First-principles data

When a Sc2V2O7(010) slab [C2/m] (4.4 Å thick film) is calculated with HISS, the conduction band minimum below the vacuum level is 1.80 eV.
We ran HISS on a Zr2Sn(101) slab [I4/mcm] (10.9 Å thick film) (remark: doubtful: it includes the strain energy of another functional's geometry) and found that its surface energy γ is 1.70 J m-2.
We ran r²SCAN on a W-on-Ti substitution (WTi) in Zr3Ti2Sb3 [P6_3/mcm] (substituted fraction x = 1/8) and found that its electronic DOS in a window of about ±0.4 eV centered on the Fermi energy is 0.827 states/eV per atom.
We ran MS1 on a neutral O vacancy in Ra2FeTaO6 [Fm-3m] (40-atom cell, from the pure elements) (remark: not the ground state; doubtful: it includes the strain energy of another functional's geometry) and found that its E_f is 3.72 eV.
We ran r²SCAN on a neutral Cd monovacancy (VCd) (site 3 of 4) in PbCd7S8 [Amm2] (32-atom cell, chemical potentials of the pure elements) and found that its E_f is 2.93 eV.
We ran GGA-PBEsol on a ScHf2Rh4Zn(10-10) slab [R-3m] (3.9 Å thick film) and found that its work function Φ is 3.83 eV.
We ran HSE on Sr4STe3 [Cmmm] and found that its cell volume per atom is 35.0 Å^3/atom.
When a N-on-Se substitution (NSe) (next to 1 Ga and 3 Ni) in Ni5GaSe8 [I-4m2] (substituted fraction x = 1/16) is calculated with optB88-vdW (remark: doubtful: it includes the strain energy of another functional's geometry), the substitutional energy is 1.72 eV.
We ran LAK on a neutral Si monovacancy (VSi) (site 2 of 4) in SnSi7Ge8 [P-42m] (32-atom cell, chemical potentials of the pure elements) (remark: doubtful: it includes the strain energy of another functional's geometry) and found that its E_f is 2.90 eV.
We ran optB88-vdW on the (11-20) surface of CoPtNiSi3 [R3m] (7.4 Å film) (remark: doubtful: the cells may differ in a second way, such as a distortion that only some of them made, so their differences needn't come from the stated change) and found that its work function Φ is 4.87 eV.
We ran r²SCAN on Cd6HgS3Te4 [R3m] and found that its a-axis lattice constant is 4.433 Å and its c lattice constant is 76.09 Å.
We ran MS1 on a Ca2AgIn(100) slab [Pmma] (10.5 Å thick film) (remark: doubtful: it includes the strain energy of another functional's geometry) and found that its surface energy γ is 0.61 J m-2.
We ran r²SCAN on an As-on-Sn substitution (AsSn) in Ba2Sr3Ga5Sn [P-6m2] (substituted fraction x = 1/4) and found that its a-axis lattice constant is 5.839 Å, its c lattice constant is 10.65 Å, its mean distance between the dopant and its 5 nearest neighbours is 3.338 Å and its ΔV_atom/V_atom is -1.140 %.
When a Sn-on-P substitution (SnP) (site 2 of 2) in Ga6P5As [P31m] (substituted fraction x = 1/15) is calculated with r²SCAN, the substitutional energy is 2.41 eV.
When a Zr-on-Sr substitution (ZrSr) in Ba4SrCa3 [P4/mmm] (substituted fraction x = 1/4) is calculated with HSE, the electronic DOS in a window of about ±0.4 eV centered on the Fermi energy is 1.306 states/eV per atom.
When CaPt3Si [I4mm] is calculated with HSE, the calculated energy gap is 0.00 eV.
When a sheet of HfTiTe4 [P2/m] (2 layers) is calculated with r2SCAN+D3(BJ), the work function Φ is 4.95 eV.
We ran r²SCAN on a neutral Au-on-Nb antisite in TiNbAu [P4/nmm] (24-atom cell, from the pure elements) and found that its E_f is -0.31 eV.
When a LaZn2GaAl(010) slab [Imm2] (10.5 Å thick film) is calculated with GGA-PBEsol, the electronic DOS in a window of about ±0.2 eV centered on the Fermi energy is 0.571 states/eV per atom.
When AuInSn [P63mc] is calculated with HISS, the electronic DOS in a window of about ±0.4 eV centered on the Fermi energy is 0.351 states/eV per atom.
When a Ga-on-Pt substitution (GaPt) (next to 1 Au and 11 Pt) in Pt8Au [I4/mmm] (substituted fraction x = 1/24) is calculated with SevenNet-0 (machine-learned potential), the substitutional energy is -1.63 eV.
When a N-on-O substitution (NO) (site 4 of 5) in Na2H4NiSe2O10 [P-1] (substituted fraction x = 1/20) is calculated with HSE, the calculated largest energy gap near the Fermi level is 2.815 eV, the calculated energy gap between occupied and unoccupied states is 2.815 eV, the cell spin magnetic moment is 5 μ_B and the max. atomic spin moment ms is 1.775 μ_B.
When a RbCuO2(100) slab [C2/c] (15.9 Å thick film) is calculated with GGA-PBEsol, the conduction band minimum below the vacuum level is 4.47 eV.
We ran r2SCAN+SOC on a Hf-on-Ti substitution (Hf_Ti) in TiV [P4/nmm] (substituted fraction x = 1/16) and found that its substitutional energy is 0.14 eV.
When a Mg3ZnO4(010) slab [Cm] (4.9 Å thick film) is calculated with GGA-PBEsol, the calculated min. direct gap is 2.496 eV.
When a Ga-on-In substitution (GaIn) in HfPdIn2 [P4/mmm] (substituted fraction x = 1/16) is calculated with r²SCAN, the substitutional energy is -0.05 eV.
We ran r²SCAN on neutral Au on the Ca site (AuCa) in Ca2Pd3AuGa4 [P-4m2] (simulation box of 30 atoms) and found that its mean radial shift ⟨Δr⟩ of the defect's first neighbours (negative if inward) is -0.017 Å and its largest displacement magnitude among host-lattice atoms is 0.223 Å.
We ran r²SCAN on a Si-on-P substitution (SiP) (site 6 of 6) in InGa2AlP4 [Amm2] (substituted fraction x = 1/16) and found that its a-axis lattice constant is 3.922 Å, its b-axis lattice constant is 7.865 Å, its c lattice constant is 22.53 Å, its mean distance between the dopant and its 4 nearest neighbours is 2.428 Å and its ΔV_atom/V_atom is 0.719 %.
We ran WC on Ta3W2Mo3P8 [Pm] and found that its electronic DOS in a window of about ±0.4 eV centered on the Fermi energy is 0.401 states/eV per atom.
When a CeZn2Al2(100) slab [I4/mmm] (6.2 Å thick film) is calculated with SevenNet-0 (machine-learned potential), the surface energy γ is 1.00 J m-2.
We ran HSE on a Cd5S3Te2(11-20) slab [R3m] (6.4 Å thick film) and found that its calculated min. direct gap is 2.350 eV.
We ran HSE on a (100) film of Sc2AlN3 (about 11 Å thick ({211} on the underlying cubic axes), with In for the outermost Sc) and found that its calculated energy gap is 0.00 eV.